Computed values

| Formula | System | Theory | Remark | Spin-up minus spin-down s-electron count in the atomic PAW sphere [electrons] | p-orbital spin population in the atom's PAW sphere [electrons] | Atomic d spin population ρ$_d$ within the PAW radius [electrons] |
|---|---|---|---|---|---|---|
| a-InGaZnO$_4$ obtained at a quenching rate of 270 K ps⁻¹ | In atom (neighbours O at 2.04, 2.08, 2.09, 2.12 and 2.21 Å; nearest metal Zn at 2.92 Å; 3.35 Å from the defect) at interstitial H (charge 0; as H on metal; nearest metals Zn at 1.7 Å, Ga at 2.4 Å, Zn at 2.5 Å, Ga at 2.8 Å and In at 3.0 Å) | DFT-r2SCAN | a learned potential made the glass; the structure isn't a minimum in HSE06; this form is never the stable one in HSE06 | -0.002 | -0.001 | 0.001 |